First-principles data

1. N_O near the SiO2/Al0.25Ga0.75N heterointerface on the polar faces, interface 2, Al0.25Ga0.75N (000-1) (N face)/amorphous SiO2, d = 5.5 Å into the SiO2, site bonded to 2 Si atoms: DFT (r2SCAN) (remark: one site in one model; the same calculation in HSE06 missed its lab check) transition level above valence band of Al0.25Ga0.75N (+1/0) 1.66 eV
2. V_O–N pair near the Al2O3/Al0.25Ga0.75N(0001) heterointerface, 0.8 Å deep in a-Al2O3 on Ga-face Al0.25Ga0.75N (0001), interface 1: TASK (remark: one site in one model; the same calculation in HSE06 missed its lab check) transition level above valence band of Al0.25Ga0.75N (0/-1) 1.87 eV